Calculated properties

TASK run on V_O + H near the interface of m-HfO2(001) on amorphous SiO2, 0.7 Å into the monoclinic HfO2 from interface 1 (remark: one site in one model; the passivant doesn't stay bonded at the defect; includes a wider rearrangement of the stack; its depth differs with its charge; the same calculation in HSE06 missed its lab check) finished: transition level above valence band of monoclinic HfO2 (+3/+1) = 2.75 eV